Computed values

Mo2Se3Te (P-3m1), neutral Te vacancy, 36-atom cell, from the pure elements; PBE+D3(BJ); formation enthalpy 2.27 eV
Au4Cu (#166), (10-11) surface plane, thickness t = 10.1 Å; DFT (PBE); average nearest-neighbor distance 2.730 angstrom; z_max − z_min of the slab's atomic positions 9.238 angstrom; shortest interatomic distance 2.609 angstrom
Lu2TaNbO8 (#119); MACE-MPA-0 (machine-learned potential); volume per atom 14.4 Å^3/atom
ReSSe (#2); PBE+D3(BJ); unit-cell edge length a 6.455 angstrom; lattice parameter b 6.556 angstrom; c-axis lattice parameter 6.924 angstrom; theoretical density 8.700 g/cm3; average nearest-neighbor distance 2.412 angstrom; mean spacing of neighbouring layers 6.094 angstrom
Hf2TiMoSi8 (#3); DFT (PBE); formation enthalpy -0.49 eV/atom
CsCl-type cesium hydride (#221), (110) surface plane, thickness t = 21.8 Å; DFT (PBE); E_vac − E_VBM 2.88 eV
Sc3Al2N5 (#71), (010) surface plane, thickness t = 4.4 Å; DFT (PBE); theoretical minimum direct energy gap 1.108 eV
Li3Mg5 (#229); r2SCAN+D3(BJ); density of states N(E) averaged over approximately E_F ± 0.4 eV 0.314 states/eV per atom; mixing energy relative to Li and Mg in the Im-3m structure -61.47 meV/atom
LiZnPTeSe3 (#1); r2SCAN meta-GGA; directional harmonic mean hole mass ⟨1/m_h*⟩⁻¹ 0.674 mₑ
PtPd3Ni2Si3 (#38), (010) surface plane, thickness t = 21.2 Å; DFT (PBEsol); average nearest-neighbor distance 2.346 angstrom; z_max − z_min of the slab's atomic positions 19.94 angstrom; shortest interatomic distance 2.271 angstrom
Au2CuSn3 (#164); DFT (PBEsol); bulk modulus B 91 GPa
TiSi4C5 (R3m), N substituting for C (site 4 of 5), 20% N; PBEsol+U (remark: doubtful); total magnetic moment per cell 0.260 μ_B; max. atomic spin moment m_s 0.092 μ_B
CdZnO2 (#160), (11-20) surface plane, thickness t = 6.7 Å; DFT (PBEsol); average nearest-neighbor distance 1.956 angstrom; z_max − z_min of the slab's atomic positions 5.464 angstrom; shortest interatomic distance 1.856 angstrom
InVO4 (Cmcm); DFT (PBEsol); static dielectric constant ε_0 9.2
B2 MgAu, (110) surface plane, thickness t = 6.9 Å; DFT (PBE); work function Φ 3.70 eV
ScB5N6 (#38); PBE+D3(BJ); volume per atom 9.4 Å^3/atom
Li4Cl3Br (R-3m); DFT (PBE); lowest ω_opt(Γ) (< 0 if imaginary) 57.89 cm⁻¹; relative permittivity ε_r (electronic contribution, averaged over directions) 3.083; direction-averaged n(0) 1.756; double refraction (n_e − n_o) -0.009
In3GaSeS3 (#6); PBE+D3; theoretical band-gap energy 0.70 eV
hafnium titanate (HfTiO4) (#11); DFT (PBEsol); average bond length from Hf to its 7 closest atoms 2.123 angstrom
Ti2GaAl (#47); RPBE; theoretical band-gap energy 0.00 eV
rhombohedral indium monoselenide, neutral antisite In on the Se sublattice (site 2 of 2), supercell of 28 atoms; r2SCAN+rVV10; theoretical max. energy gap near E_F 0.418 eV; theoretical electronic gap between occupied and empty levels 0.000 eV [experiment: undoped InSe (γ, R3m): band gap 1.29 eV]
SnSi3CGe3 (Cm), (010) surface, 3.8 Å film; vdW-DF; work function Φ 4.73 eV
NbSnPtSe6, sheet; DFT-LDA; theoretical band-gap energy 0.00 eV
TiVGe4 (#22); r2SCAN meta-GGA; volume per atom 15.1 Å^3/atom
Hf2ZrC3 (P-3m1), (10-10) surface, 8.6 Å film; SevenNet-0 (machine-learned potential); surface energy σ 3.63 J/m^2
zinc metastannate (ZnSnO3) (#12), (001) surface plane, thickness t = 7.6 Å; r2SCAN meta-GGA (remark: doubtful: it includes the strain energy of another functional's geometry); surface energy σ 1.02 J/m^2
LiPd2Sb (#225), neutral antisite Li on the Sb sublattice, supercell of 32 atoms; DFT (PBE); average outward displacement of the defect's nearest neighbors -0.032 angstrom; largest host-atom relaxation distance 0.032 angstrom
CaZn2Sb2 (P-3m1); DFT (PBEsol); formation enthalpy -0.43 eV/atom
Cu3Au-type PdAu3, (111) surface plane, thickness t = 9.3 Å; DFT (PBEsol) (remark: doubtful); density of states N(E) averaged over approximately E_F ± 0.2 eV 0.400 states/eV per atom
Ga2TeSe (#186), 2D slab, 3-layer stack; r2SCAN+D3(BJ); average nearest-neighbor distance 2.497 angstrom; thickness excluding van der Waals radii 21.43 angstrom; mean spacing of neighbouring layers 8.292 angstrom
AlGa3N4 (#215); PET-OMAD-S (machine-learned potential); volume per atom 11.2 Å^3/atom
Ga2SeS (#186), 2D slab, layer number N = 1; r2SCAN+D3(BJ); directional harmonic mean hole mass ⟨1/m_h*⟩⁻¹ 3.129 mₑ